DFT results

N2H4* → 2 NH2* on O-precovered Mo(110) (8.0 O/nm²) (1.12 nm² cell) was studied in harmonic transition-state theory on r²SCAN+rVV10//rev-vdW-DF2 (remark: the same calculation in rev-vdW-DF2 missed its lab check on clean surfaces' barriers), where its lg(k_fwd/s⁻¹) at 200 °C equals 6.8, its lg(k_fwd/s⁻¹) at 300 °C equals 7.9, its lg(k_fwd/s⁻¹) at 400 °C equals 8.6 and its log10 kb (s⁻¹ per site, unit coverages) at 300 °C equals -13.5.

the dissociation of adsorbed SiN into adsorbed N and Si on Al-terminated Al3Ta(110) was studied in harmonic transition-state theory on RPBE//rev-vdW-DF2, where its lg(k_fwd/s⁻¹) at 200 °C equals 4.0, its lg(k_fwd/s⁻¹) at 300 °C equals 5.5 and its lg(k_fwd/s⁻¹) at 400 °C equals 6.6.

the reaction Ru(tmm)(CO)3* → Ru(CO)3* + tmm* on Ru(0001) precovered with 10.1 H per nm² (1.59 nm² cell, tmm: trimethylenemethane) was studied in harmonic transition-state theory on rev-vdW-DF2 (remark: this method missed its lab check on clean surfaces' barriers; an adsorbed state may be short-lived; the search may have missed a lower arrangement of the layer; DFT didn't follow the whole path; may be too fast, as any rise to the separated fragments isn't counted), where its lg(k_fwd/s⁻¹) at 200 °C equals 8.7, its lg(k_fwd/s⁻¹) at 300 °C equals 9.4 and its lg(k_fwd/s⁻¹) at 400 °C equals 9.9.

Within harmonic transition-state theory on RPBE//rev-vdW-DF2, the reaction Al(CH3CH(CH2)CH3)2* + RhCl(CO)2* → Al(CH3CH(CH2)CH3)2Cl* + Rh(CO)2* on Al/Rh-terminated RhAl(110) is found to have a log10 of the site-normalized forward rate constant in s⁻¹ at unit coverages, 200 °C of 7.7, a log10 of the site-normalized forward rate constant in s⁻¹ at unit coverages, 300 °C of 8.5 and a log10 of the site-normalized forward rate constant in s⁻¹ at unit coverages, 400 °C of 9.1.